| formula | space group | theory | bulk modulus K [GPa] |
|---|---|---|---|
| AgSeO4 | C2/c | r2SCAN | 20 |
| TiIn | P4/mmm | r2SCAN | 94 |
| La3Ag2Sn4 | C2/m | r2SCAN | 65 |
| LaAg5Al2 | Immm | r2SCAN | 82 |